First-principles data

nickel tin fluoride (NiSn₂F₆) [No. 205], ion: F, by: vacancy, directions: 3 by r2SCAN+U (on a learned potential's structures, which DFT didn't relax again where its forces were small, with any size correction from that potential's own relaxations) → 3D F vacancy migration barrier 0.48 eV